Computed values

r2SCAN predicts that recoil-free γ-ray resonance absorption by ruthenium-99 in tetragonal BaRuSn$_3$ in I4mm, no. 107 has an isomer shift against Ru metal (Ru) of -0.49 mm/s, a quadrupole coupling (Ru) of 0.22 mm/s, a field gradient Vzz (Ru) of 2.88 ×10²¹ V/m² and a field gradient's asymmetry (Ru) of 0.00.